Simulation summary

RPBE on r2SCAN+rVV10 geometries run on one Sb atom on free-standing monolayer 1H-WSe2 with O in place of one Se of the upper face (remark: not checked against measurements; assumes that the spin changes freely) finished: activation energy for passing through the sheet from above, starting from the landing site = 5.49 eV, permeation barrier through the sheet from the lower side, relative to the adsorption site where the atom lands = 5.54 eV
r2SCAN + T-matrix and Boltzmann transport run on diamond-cubic Ge (space group Fd-3m), Y on Ge's site, charge +1, Y relaxed off the site, no free-carrier scattering, 1e20 defects/cm³ (remark: this method missed its lab check on dopants that give free carriers; rough, as an atom is too loosely held to be harmonic; sensitive to a small gap between the defect's levels) finished: mean phonon relaxation rate due to defect scattering at 0.5 THz = 0.41 ns⁻¹, mean phonon relaxation rate due to defect scattering at 1 THz = 160 ns⁻¹, mean phonon relaxation rate due to defect scattering at 1.5 THz = 66 ns⁻¹, mean phonon relaxation rate due to defect scattering at 2 THz = 130 ns⁻¹, mean phonon relaxation rate due to defect scattering at 3 THz = 98 ns⁻¹, mean phonon relaxation rate due to defect scattering at 4 THz = 34 ns⁻¹
r2SCAN+rVV10 run on wurtzite Al₀.₆₇Sc₀.₃₃N alloyed with Ca and Si at 4.17% and 4.17% of the cation sites, respectively, unstressed single-domain crystal, disorder represented by a single Al₂₈Sc₁₆Si₂Ca₂N₄₈ quasirandom cell (remark: not checked against measurements) finished: elastic stiffness constant C11 = 290 GPa, elastic stiffness constant C12 = 144 GPa, elastic stiffness constant C13 = 132 GPa, elastic stiffness constant C33 = 207 GPa, elastic stiffness constant C44 = 94 GPa
HSE06 run on H_i in low-density a-InGaZnO₄ (ρ = 4.75 g/cm³), site-averaged (6 sites), 1 In around each site (remark: a learned potential made the glass; not checked against measurements; in r2SCAN it would probably ionise first at some sites; a larger cell would probably lower r2SCAN's barrier at some sites) finished: lowest single-hop barrier from metal-bound H to hydroxyl, charge state -1 = 0.93 eV
DD-RSH-CAM run on 3C-gallium(III) phosphide, arsenic in an interstitial position (Asᵢ) (remark: a lower state may be missing; a charge may not be stable; the guest may have taken a host atom's site; this method missed its lab check) finished: (3+/2+) CTL above the VBM = 0.19 eV, (3+/2+) CTL below the CBM = 2.13 eV, (2+/+) CTL above the VBM = 0.19 eV, (2+/+) CTL below the CBM = 2.12 eV
r2SCAN+rVV10 run on substrate-free brookite-type TiO₂ film ((001) orientation, 6 cation layers), 3 adsorbed H₂O per face per 50 Å² surface unit cell, indices based on a 9.2 × 5.4 × 5.1 Å unit cell (remark: not checked against measurements) finished: expansion (+) or contraction (−) of the 1–2 cation layer spacing relative to bulk (numbering starts at the outermost layer, both faces averaged) = 0.0 %, expansion (+) or contraction (−) of the 2–3 cation layer spacing relative to bulk (numbering starts at the outermost layer, both faces averaged) = 0.1 %, expansion (+) or contraction (−) of the 3–4 cation layer spacing relative to bulk (numbering starts at the outermost layer, both faces averaged) = -0.3 %
r2SCAN+rVV10 run on aminated m-HfO₂(001) surface with 3.8 bridging NH₂ and 3.8 bridging OH groups per nm², following uptake of 0.9 HF molecules per nm², cell area 1.05 nm² (remark: a rebuilt layer, which a real surface needn't reach; from a provisional projection; the starting surface has a lower form) finished: initial-state average ICOHP of the back bonds to Hf left unbroken, for surface N that gains 1 added H neighbors = -4.45 eV, post-modification mean ICOHP of surviving back bonds to Hf at surface N bonded to 1 added H = -3.27 eV
transition-state theory on RPBE//r2SCAN+rVV10 run on low-quartz SiO₂ (0001) surface capped with F at 9.7 atoms per nm², etch step (*O)2SiF2 + H2O(g) → (*O)SiF2(OH) + *OH (H2O breaking the Si-O back bond), in-plane cell area of 1.44 nm² (remark: r2SCAN+rVV10 missed its lab check on barriers; a higher saddle may lie on the way) finished: decadic logarithm of the barrier-crossing frequency per vacant site in s⁻¹ from the gas at 1 Torr and 25 °C = -20.4, decadic logarithm of the barrier-crossing frequency per vacant site in s⁻¹ from the gas at 1 Torr and 250 °C = -10.8, decadic logarithm of the barrier-crossing frequency per vacant site in s⁻¹ from the gas at 1 Torr and 600 °C = -5.6